HSE06@PBE run on Ag₂TaNbO₆ [R3], (0001)-plane biaxial strain: -1% finished: computed band gap Eg = 3.87 eV
HSE06+D3(BJ) run on GeSSe, ultrathin sheet finished: computed band gap Eg = 0.70 eV
HSE run on LiBiTeO₆ [Imma], (001)-plane biaxial strain: +1.5% finished: computed band gap Eg = 1.43 eV
GGA-PBEsol run on Li₂WO₄ [Fd-3m] finished: computed band gap Eg = 4.67 eV; vs expt.: Li2WO4 (R-3): optical gap 3.5 eV (indirect-transition Tauc fit, Kubelka-Munk Tauc plot)